Calculated properties

Crystal & Symmetry & Functional & Maximum Pockels coefficient r$_{max}$ [pm/V] & max. electro-optic FOM (n³r) [pm/V] & Largest n³r divided by the dielectric constant along the field [pm/V] \\
\hline
monoclinic La1 O24 Y15 & C2, #5 & r²SCAN & 0.20 & 1.49 & 0.11 \\
tetragonal Ge1 Hg2 P4 Si1 & I$\bar{4}$, #82 & r²SCAN & 5.68 & 269 & 15.5 \\
tetragonal Cd2 S1 Se1 & I$\bar{4}$2d, #122 & r2SCAN and r2SCAN+rVV10 & 4.05 & 59.4 & 6.30 \\
WMo3S8 & P-6m2 & r2SCAN and r2SCAN+rVV10 & 0.08 & 4.53 & 0.32 \\